First-principles data

We ran BLYP on the (110) surface of PdIn [Pm-3m] (13.8 Å film) and found that its electron work function is 4.02 eV.
We ran r²SCAN+D3(BJ) on the (010) TlGaAlP3 surface [#44] (8.0 Å film) and found that its electron affinity (EA) is 4.01 eV.
We ran DFT (PBE) on neutral interstitial N in CdGeNAs [#156] (36-atom cell, from the pure elements) (remark: doubtful) and found that its formation energy is 1.48 eV.
We ran DFT (PBE) on the (100) surface of In3P2Sb [I-4m2] (4.4 Å film) and found that its calculated minimum direct energy gap is 1.016 eV.
When the (0001) Lu2O3 surface [#164] (11.3 Å film) is calculated with DFT (PBE) (remark: doubtful: it includes the strain energy of another functional's geometry), the surface energy γ is 0.52 J m-2.
When an Au dopant on a Pd site in PdCoSi4 [#123] (1 in 4) is calculated with LDA (VWN), the density of electronic states g(E) within roughly 0.4 eV on either side of the Fermi level is 0.241 states/eV per atom.
We ran DFT (PBE) on NiAs-type SnCu and found that its density of electronic states g(E) within roughly 0.4 eV on either side of the Fermi level is 0.363 states/eV per atom.
We ran r2SCAN meta-GGA on the (110) bcc In surface (13.4 Å film) and found that its electron work function is 3.90 eV. As measured, In (I4/mmm) has a work function of 4.09 eV (polycrystal, photoelectric effect).